Calculated properties

| crystal | system | functional | remark | transition level above valence band of amorphous Si3N4 (+1/0) [eV] |
|---|---|---|---|---|
| N vacancy near the interface of SiO2 on Si3N4 (model 2) | d = 6.3 Å from interface 2 into a-Si3N4, local coordination 3 × Si | TASK | one site in one model; the glass itself may hold the carrier; the same calculation in HSE06 missed its lab check | 0.72 |